{"compound": "Ir4Cu", "space_group": "I4/m", "method": "vdW-DF-cx", "DOS near EF (about ±0.2 eV) [states/eV per atom]": 0.870}
{"compound": "(010) MgNiSi surface", "space_group": "Pnma", "system": "9.9-Å-thick slab", "method": "DFT (LDA)", "vacuum work function [eV]": 4.56}
{"compound": "Nb2W", "system": "(001) film, about 10 Å thick, with Ta for the outermost Nb", "method": "DFT-PBEsol", "vacuum work function [eV]": 4.14}
{"compound": "(101) Sr3Ca4 surface", "space_group": "I4/mmm", "system": "9.0-Å-thick slab", "method": "WC", "computed energy gap [eV]": 0.00}